Computed values

1. zinc blende InSb (space group No. 216), (110) facet, 13.8 Å film: LDA valence band maximum below the vacuum level 4.61 eV; vs measured: ionisation energy 4.77 eV (single crystal, (110) face, photoelectric threshold)
2. Al8P3As2Sb3 (space group Pm): PET-OMAD-S (machine-learned potential) transverse elastic wave velocity in the polycrystal 3.080 km s⁻¹, Debye characteristic temperature from elastic data 353.9 K